Computed values

## AgCu4NiSn2 [Pm], -1% biaxial strain in the (010) plane
WC results
average DOS within approximately ±0.2 eV of the Fermi level: 0.384 states/eV per atom
elastic strain energy: 1.788 meV atom⁻¹
direction-averaged in-plane stress σ_ip (positive for tension): -1.943 GPa

## TiWPtCu [Pm]
DFT (LDA) results
computed electronic band gap: 0.00 eV

## La₃Ru₂Ge₃ [C2/m], -1% (010) biaxial strain
r²SCAN+D3(BJ) results
average volume per atom: 22.8 Å³ per atom

## La₃RuSn [Pm-3m], under 1 GPa pressure
PET-OMat-S (machine-learned potential) results
average volume per atom: 31.8 Å³ per atom

## WPt4 [I4/m]
DFT-PBEsol results
average volume per atom: 15.0 Å³ per atom

## Pb₂SiGe₂ [Cm], -1% [100] uniaxial strain
DFT (r2SCAN) results
computed electronic band gap: 0.00 eV

## Cd₃BeS₂Te₂ [Pmm2]
PBE0 results
computed electronic band gap: 2.25 eV

## Pb₂OSe [P4/nmm]
hybrid DFT (HSE06) results
computed lowest direct bandgap: 2.014 eV

## CsKLaBiS₄ [P2/m]
PET-OMat-S+D3(BJ) (machine-learned potential) results
remark: without LO-TO splitting
highest optical phonon frequency at Γ: 266 cm-1

## TiReS₄ [P-3m1], under 4 GPa pressure
DFT-PBEsol results
average DOS within approximately ±0.4 eV of the Fermi level: 0.640 states/eV per atom
largest atomic spin magnetic moment: 0.000 μ_B

## rock-salt gallium telluride [Fm-3m], under 2 GPa pressure
DFT-PBEsol results
average DOS within approximately ±0.2 eV of the Fermi level: 0.371 states/eV per atom
mean carrier speed at the Fermi energy: 12.19 10⁵ m/s

## antifluorite magnesium germanide, +2% [001] uniaxial strain
hybrid DFT (HSE06) results
photon energy at which the absorption coefficient reaches 10 μm⁻¹: 2.223 eV
optical reflectivity at a wavelength of 589 nm: 43.23 %
n(589 nm): 4.830
Im(ñ) at 589 nm: 0.211
n(193 nm): 0.671
Im(ñ) at 193 nm: 2.325
measured: unstrained Mg2Ge (Fm-3m): refractive index = 3.9 (at 550 nm, approximate value)

## MnCoZn₄ [Immm]
hybrid DFT (HSE06) results
E_f: -0.06 eV per atom

## ordered Cd₀.₇₅Hg₀.₂₅S [Amm2], +1.5% (010) biaxial strain
hybrid DFT (HSE06) results
length of lattice vector a: 4.259 Å
unit cell dimension b: 9.934 Å
c lattice constant: 10.33 Å
mass density: 5.063 g cm⁻³
mean nearest-neighbor separation: 2.535 Å
minimum first-shell coordination distance d_min of Hg: 2.540 Å

## NbNi₄ [I4/m]
HISS+SOC results
average DOS within approximately ±0.2 eV of the Fermi level: 0.516 states/eV per atom

## CsTlHg₂Sb₂ [P-3m1]
r²SCANh results
computed electronic band gap: 0.19 eV

## PuPt₅ [R3m]
MGGAC results
magnetization M: 0.00 Bohr magnetons per atom

## SrAg4Zn [P-6m2]
SevenNet-0 (machine-learned potential) results
bulk elastic modulus: 59 GPa

## ordered VS₁.₂₅Se₀.₅Te₀.₂₅ [P3m1]
DFT (LDA) results
average DOS within approximately ±0.4 eV of the Fermi level: 0.652 states/eV per atom
spin polarization near the Fermi level: -11.98 %
largest atomic spin magnetic moment: 0.821 μ_B

## NbW₂MoS₈ [Pmm2], +3.6% shear, axes [001] and [100]
DFT (r2SCAN) results
average DOS within approximately ±0.4 eV of the Fermi level: 0.266 states/eV per atom

## Sn₃CoNi₁₂ [P4/mmm]
optPBE-vdW results
average DOS within approximately ±0.4 eV of the Fermi level: 0.949 states/eV per atom
spin polarization near the Fermi level: -34.75 %
largest atomic spin magnetic moment: 1.831 μ_B

## ordered Ba₂AuSb₀.₅P₀.₅ [P2/m]
PET-OMat-S+D3(BJ) (machine-learned potential) results
average volume per atom: 38.0 Å³ per atom

## LuCo [Pm-3m]
hybrid DFT (HSE06) results
computed electronic band gap: 0.00 eV

## Zr₂WTiTe₈ [C2/m], -1.5% (100) biaxial strain
r²SCAN+rVV10 results
average DOS within approximately ±0.4 eV of the Fermi level: 0.511 states/eV per atom
elastic strain energy: 4.108 meV atom⁻¹
direction-averaged in-plane stress σ_ip (positive for tension): -1.551 GPa

## LiNCO [R3m]
DFT-PBEsol results
average volume per atom: 10.7 Å³ per atom

## Au₃CuIn₂ [P3m1]
DFT (r2SCAN) results
remark: doubtful: it includes the strain energy of another functional's geometry
E_f: -0.01 eV per atom

## Ba₂HfO₄ [I4/mmm], +1% (110) biaxial strain
DFT-PBEsol results
computed lowest direct bandgap: 3.553 eV

## Rh4Fe [R-3m]
PET-OMat-S (machine-learned potential) results
average volume per atom: 13.7 Å³ per atom

## TaAu [P4/mmm]
DFT (r2SCAN) results
E_f: -0.04 eV per atom

## Lu₄BiSbS₄ [P4/mmm]
MACE-MPA-0 (machine-learned potential) results
remark: doubtful: it relaxed to a cell whose proportions differ from the given one's by over 8%; without LO-TO splitting
highest optical phonon frequency at Γ: 298 cm-1

## Li2HPS4 [P1]
hybrid DFT (HSE06) results
length of lattice vector a: 5.385 Å
unit cell dimension b: 5.493 Å
c lattice constant: 6.355 Å
mass density: 1.891 g cm⁻³
mean nearest-neighbor separation: 1.947 Å

## Cs₂AuBi [Cmcm], -1.5% (100) biaxial strain
DFT-PBEsol results
m_h* (harmonic average over directions): 1.153 mₑ
elastic strain energy: 1.928 meV atom⁻¹
direction-averaged in-plane stress σ_ip (positive for tension): -0.480 GPa